HgPbSTe (space group R3m) was studied in PBEsol, where its volume equals 31.0 Å³/atom.
GeHfO₆Sr₂ (space group Fm3̄m) was studied in r2SCAN, where its volume equals 12.3 Å³/atom.